Computed values

[optB88-vdW] orthorhombic CaIr₂C₂ (Fddd, orthorhombic): density of states within about 0.2 eV of the Fermi level = 0.455 states/eV per atom
[PBEsol+DMFT] AlB2-type TiB2 (P6/mmm), -0.75% uniaxial strain along [11-20]: largest lasting moment of a d shell in the paramagnet = 0.000 μB, largest instantaneous moment of a d shell = 1.552 μB, mass enhancement of the quasiparticles = 1.085